At the WC level, MnFePt6 [P4/mmm] shows an average DOS within approximately ±0.2 eV of the Fermi level of 0.843 states/eV per atom, an electron spin polarization in an energy window around EF of 2.05 % and a highest spin magnetic moment among all atomic sites of 3.753 Bohr magnetons. According to DFT-PBEsol, Cu₂FeSSe₂ [P3m1] (+2% uniaxial deformation along [11-20], cell otherwise fixed) has an average DOS within approximately ±0.4 eV of the Fermi level of 0.516 states/eV per atom, an electron spin polarization in an energy window around EF of -13.28 %, a highest spin magnetic moment among all atomic sites of 2.613 Bohr magnetons, a strain energy of 2.831 meV atom⁻¹ and a uniaxial tensile stress (negative in compression) of 2.498 GPa.